r2SCAN predicts that TiTa6W5 (space group Immm, no. 71) has a shortest Ta–W distance of 2.78 Å and a shortest Ti–Ta distance of 2.81 Å.
r2SCAN predicts that RbAmO3 (space group Pm-3m, no. 221) has a shortest Am–O distance of 2.14 Å and a shortest Rb–O distance of 3.02 Å.
r2SCAN gives RuCu2Al3 (space group P4/mmm, no. 123) a shortest Ru–Al distance of 2.54 Å and a shortest Cu–Al distance of 2.57 Å.
r2SCAN gives La8RuIrPd2 (space group P2/m, no. 10) a shortest La–Ru distance of 2.84 Å, a shortest La–Ir distance of 2.87 Å and a shortest La–Pd distance of 2.90 Å.
r²SCAN+rVV10 gives Y2Bi (space group Pnma, no. 62) a shortest Y–Bi distance of 3.14 Å.
r²SCAN+rVV10 gives Ag2GeSbTe4 (space group P2/m, no. 10) a shortest Ag–Te distance of 2.92 Å, a shortest Ge–Te distance of 2.96 Å and a shortest Sb–Te distance of 3.03 Å.
r2SCAN gives Pd8P (space group I4/mmm) a shortest Pd–P distance of 2.63 Å and a distance between nearest palladium atoms of 2.66 Å.
r2SCAN predicts that LaYPdAg (space group F-43m, no. 216) has a shortest La–Pd distance of 3.17 Å, a shortest Y–Ag distance of 3.17 Å and a shortest Y–Pd distance of 3.17 Å.
r2SCAN predicts that La2MgAu3Zn4 (space group P-4m2) has a shortest Au–Zn distance of 2.61 Å, a shortest Mg–Zn distance of 2.69 Å and a shortest La–Au distance of 3.23 Å.
r2SCAN gives ScMo3B4 (space group Amm2, no. 38) a distance between nearest boron atoms of 1.84 Å, a shortest Mo–B distance of 2.32 Å and a shortest Sc–B distance of 2.39 Å.
r2SCAN predicts that Pd8Si2Te (space group C2/m, no. 12) has a shortest Pd–Si distance of 2.38 Å and a shortest Pd–Te distance of 2.70 Å.
r2SCAN gives CrSb2F (space group I4/mmm, no. 139) a shortest Cr–Sb distance of 2.88 Å and a shortest Sb–F distance of 2.88 Å.
r2SCAN predicts that Ti3Ta2Mo (space group P-1, no. 2) has a distance between nearest molybdenum atoms of 2.63 Å, a shortest Ti–Mo distance of 2.67 Å, a shortest Ta–Mo distance of 2.72 Å and a shortest Ti–Ta distance of 2.80 Å.
r2SCAN predicts that La4PdIn (space group F-43m, no. 216) has a shortest La–Pd distance of 3.01 Å, a distance between nearest indium atoms of 3.23 Å and a shortest La–In distance of 3.50 Å.
r2SCAN gives ordered Sc5Sb1.5As1.5 (space group P-62m, no. 189) a shortest Sc–As distance of 2.75 Å, a shortest Sc–Sb distance of 2.80 Å and a distance between nearest scandium atoms of 2.81 Å.
r2SCAN predicts that TiV2Ru5B2 (space group P4/mbm, no. 127) has a shortest Ru–B distance of 2.14 Å, a shortest Ti–Ru distance of 2.54 Å and a shortest V–B distance of 2.57 Å.
r2SCAN gives OsSe2 (space group Pa-3, no. 205) a shortest Os–Se distance of 2.48 Å.
r2SCAN predicts that Y6Rh2Sn (space group Immm, no. 71) has a distance between nearest rhodium atoms of 2.66 Å, a shortest Y–Rh distance of 2.73 Å and a shortest Y–Sn distance of 3.13 Å.
r2SCAN gives BaPdZnSi2 (space group I-4m2, no. 119) a distance between nearest silicon atoms of 2.54 Å, a shortest Pd–Si distance of 2.56 Å, a shortest Zn–Si distance of 2.56 Å and a shortest Ba–Si distance of 3.36 Å.
r²SCAN+rVV10 gives Ba6PdN2 (space group C2/m, no. 12) a shortest Ba–N distance of 2.47 Å and a shortest Ba–Pd distance of 3.17 Å.
r2SCAN gives MnSc2Se4 (space group C2/m, no. 12) a shortest Sc–Se distance of 2.65 Å and a shortest Mn–Se distance of 2.66 Å.
r2SCAN gives Zr5RuSb2 (space group I4/mcm, no. 140) a shortest Zr–Ru distance of 2.80 Å, a distance between nearest zirconium atoms of 2.82 Å and a shortest Zr–Sb distance of 2.92 Å.
r²SCAN+rVV10 gives Mg2BrCl3 (space group R-3m) a shortest Mg–Cl distance of 2.50 Å and a shortest Mg–Br distance of 2.64 Å.
r²SCAN+rVV10 gives Ba2PtAs2 (space group C2/m) a shortest Pt–As distance of 2.48 Å, a shortest Ba–As distance of 3.35 Å and a shortest Ba–Pt distance of 3.37 Å.